Formula & Symmetry & Case & Method & Result & expt. \\
\hline
niobium disilicide & Cmcm, orthorhombic & -1.2% equibiaxial strain in (001) & DFT-LDA & density of states within about 0.2 eV of the Fermi level 0.427 states/eV per atom & - \\
FePdOTe & P4/nmm, tetragonal & -1.5% [110] uniaxial strain, lateral dimensions fixed & DFT (PBEsol) & density of states within about 0.2 eV of the Fermi level 0.788 states/eV per atom; spin polarisation near the Fermi level -38.88 %; largest spin moment on one atom 2.675 μB; energy relative to the unstrained cell 3.187 meV/atom; uniaxial stress, positive in tension -4.675 GPa & - \\
BiZr2Sc2Sb & I4mm, tetragonal & lattice fixed to that of Sc2Ti2BiSb & DFT (PBEsol) & density of states within about 0.2 eV of the Fermi level 0.786 states/eV per atom & - \\
B2 ruthenium monoaluminide & - & -1% equibiaxial strain in (110) & HSE06 hybrid DFT & density of states within about 0.2 eV of the Fermi level 0.619 states/eV per atom; mean Fermi velocity 6.798 10⁵ m/s & - \\
SrCaAg2Ni2Si4 & C222 & - & mBEEF & density of states within about 0.2 eV of the Fermi level 0.485 states/eV per atom & - \\
LiO8 & P-1, triclinic & - & r²SCAN+D3(BJ) & density of states within about 0.2 eV of the Fermi level 0.296 states/eV per atom; shear modulus (Hill average) 13.16 GPa; Young's modulus (Hill average) 35.24 GPa; Poisson's ratio (Hill average) 0.339 & - \\
In3Ag2 & P-3m1, trigonal & - & AM05 & density of states within about 0.2 eV of the Fermi level 0.398 states/eV per atom & - \\
ZnRh2Ba2 & R-3m, rhombohedral & - & DFT (PBEsol) & density of states within about 0.2 eV of the Fermi level 0.952 states/eV per atom; elastic constant C11 74.58 GPa; elastic constant C12 16.40 GPa; elastic constant C13 2.48 GPa; elastic constant C33 17.23 GPa; elastic constant C44 -2.76 GPa & - \\
Sn2V5Nb & P-4m2, tetragonal & - & r2SCAN meta-GGA & density of states within about 0.2 eV of the Fermi level 1.202 states/eV per atom & - \\
Pt3V & Pm-3m, cubic & - & optB88-vdW & density of states within about 0.2 eV of the Fermi level 1.160 states/eV per atom; mean Fermi velocity 2.506 10⁵ m/s; spin polarisation near the Fermi level 71.53 %; largest spin moment on one atom 1.422 μB & Pt3V (phase not stated): ordered moment 1 μB (for V, 1.7 K, atomically ordered) \\
Ti4NbC4 & I4/m & - & r²SCAN+SOC & density of states within about 0.2 eV of the Fermi level 0.400 states/eV per atom & - \\
YMnF6 & Fm-3m & - & r²SCAN+SOC & density of states within about 0.2 eV of the Fermi level 0.507 states/eV per atom; largest spin moment on one atom 3.753 μB; largest orbital moment on one atom, in size 0.020 μB & - \\